Computed values

formula  symmetry  theory  result
Sr3MgAu5  Pmmn  r2SCAN  density 8.89 g/cm³; energy above competing phases 10 meV/atom; cohesive energy 3.45 eV/atom; states at Fermi level 0.32 per eV per atom
Bi₂Sn₆Cu₇  P3̄m1  r2SCAN  density 8.68 g/cm³; cohesive energy 3.38 eV/atom; states at Fermi level 0.35 per eV per atom
Ac2PtN3  Immm  r²SCAN+rVV10  density 11.36 g/cm³; cohesive energy 5.71 eV/atom; states at Fermi level 0.285 per eV per atom
NaCdInI4  Pnma  r2SCAN  density 4.81 g/cm³; energy above competing phases 20 meV/atom; cohesive energy 2.24 eV/atom